{"formula": "tetragonal ordered Mg0.2Hg0.4Zn0.4Te", "sg": "I-4m2", "xc": "r2SCAN meta-GGA", "volume [Å³/atom]": 32.3}